First-principles data

hydrogenated amorphous silicon-carbon alloy (a-SiC:H) with 42 at.% H (model composition Si40C44H60), reaction Si-H + CH3OH → Si-OCH3 + H2 of one molecule with one Si-H bond, at one 1.48 Å bond picked as typical, with the attacked Si bonded to 1 H and 3 C, and the leaving H to 1 Si, in the product
functional: r2SCAN+rVV10
remark: the glass is a bond-switching model
internuclear distance r between the attacked silicon and the oxygen of the attacking molecule: 1.67 Å